First-principles data

crystal & system & functional & remark & change in apparent activation energy relative to the clean surface, both measured from the gas phase [eV] \\
\hline
cleavage of SiHCl3* into SiHCl2* + Cl* on a CoSi2(111) slab terminated by Si and pre-covered by 0.7 iPr-dad per nm² & 1.49 nm² cell, iPr-dad: 1,4-diisopropyl-1,4-diazabutadiene & optB88-vdW//rev-vdW-DF2 & the same calculation in rev-vdW-DF2 missed its lab check on clean surfaces' barriers; the clean surface's cell may differ in width & -0.49 \\
reaction Ru(cymene)(chd)* → Ru(cyclo[C(CH(CH2)(CH3))CHCHC(CH3)CHCH])(chd)* + H* on Ru(10-15) precovered with 5.9 O per nm² & 1.69 nm² cell, chd: 1,3-cyclohexadiene, cymene: p-cymene & optB88-vdW//rev-vdW-DF2 & the same calculation in rev-vdW-DF2 missed its lab check on clean surfaces' barriers; the layer rearranges into a higher form than its reference, and a lower one may exist; the search may have missed a lower arrangement of the layer; the clean surface was searched harder than the layer & 2.15 \\
reaction SiHCl3* → SiHCl2* + Cl* on Si-terminated IrSi(011) (axes b < a < c) precovered with 3.8 PF3 per nm² & 1.57 nm² surface supercell & optB88-vdW//rev-vdW-DF2 & the same calculation in rev-vdW-DF2 missed its lab check on clean surfaces' barriers; a lower path, on which other bonds change too, may exist; the clean surface's value is doubtful & 1.17 \\
*WBr5 + *H → *WBr4 + *HBr on tetragonal WSi2(112), Si-terminated, with 7.2 H/nm² preadsorbed & 1.24 nm² surface supercell & RPBE//rev-vdW-DF2 & the barrier may be too high, as the path starts above the reactants' lowest state; the layer rearranges into a higher form than its reference, and a lower one may exist & 2.30 \\
Ir(CH2CHCH2)3* dissociation into Ir(CH2CHCH2)2* and CH2CHCH2* on O-precovered Ir(111) (7.4 O/nm²) & 1.61 nm² surface supercell & RPBE//rev-vdW-DF2 & it binds differently on the clean surface; the clean surface's value is doubtful & -0.24 \\
reaction MoCp(CO)2(NO)* → MoCp(CO)2* + NO* on Mo(321) precovered with 6.6 CO per nm² & 1.67 nm² surface supercell & rev-vdW-DF2 & this method missed its lab check on clean surfaces' barriers; the saddle has no imaginary mode on a rigid slab; the layer rearranges into a higher form than its reference, and a lower one may exist; the clean surface's value is doubtful & 1.60 \\
the reaction SiH3N(CH3)2* → N(CH3)2* + SiH3* on Si-terminated PtSi(011) (axes b < a < c) precovered with 6.3 Cl per nm² & 1.58 nm² cell & rev-vdW-DF2 & this method missed its lab check on clean surfaces' barriers; the surface itself rearranges; it binds differently on the clean surface & 1.74 \\
dissociation of adsorbed HF into F and H on the mixed Al/Ir-terminated (110) surface of IrAl at a precoverage of 11.7 F per nm² & 1.02 nm² surface supercell & rev-vdW-DF2 & this method missed its lab check on clean surfaces' barriers; the layer has a lower arrangement that the search missed; the surface itself rearranges; counts from the reactant's rearranged layer; the top may be too high, as its layer is in a higher form than the reactant's; may include a further rebuilding of the surface & 0.25 \\
reaction Ru(CO)4* → Ru(CO)3* + CO* on Ru/Si-terminated CsCl-type RuSi(110) precovered with 10.3 H per nm² & 0.97 nm² surface supercell & r²SCAN+rVV10//rev-vdW-DF2 & the same calculation in rev-vdW-DF2 missed its lab check on clean surfaces' barriers; the layer rearranges into a higher form than its reference, and a lower one may exist; only an estimate, as no saddle converged; the clean surface's value is doubtful & 0.02 \\
the reaction SiH3CH3* → SiH2CH3* + H* on Si-terminated tetragonal MoSi2(112) precovered with 2.4 (CH3)3CN per nm² & 1.65 nm² cell & RPBE//rev-vdW-DF2 & the clean surface's cell may differ in width; it binds differently on the clean surface & 1.36 \\
dissociation of adsorbed TiF4 into adsorbed TiF3 and F on the H-covered, Al-terminated Al3Ti(110) surface (17.1 H nm⁻²) & 1.4 nm² surface supercell & rev-vdW-DF2 & this method missed its lab check on clean surfaces' barriers; the layer rearranges into a higher form than its reference, and a lower one may exist; the search may have missed a lower arrangement of the layer; it binds differently on the clean surface & 0.73 \\
Al(CH3)2Cl* → Al(CH3)Cl* + CH3* over NiAl(110) terminated by Al and Ni, cyclopentadienyl precoverage 3.7 nm⁻² & 1.64 nm² surface supercell & RPBE//rev-vdW-DF2 & it binds differently on the clean surface; the clean surface's cell may differ in width & 1.63 \\